Calculated properties

rev-vdW-DF2 predicts that TaMoSTe3 (space group P3m1) (-3.6% uniaxial strain along [1-100]) has a mean lateral strain ε_lat of 0.702 %.

GGA-PBE gives NiAs-type MoN (space group P63/mmc) a density of states within about 0.2 eV of the Fermi energy of 0.851 states/eV per atom.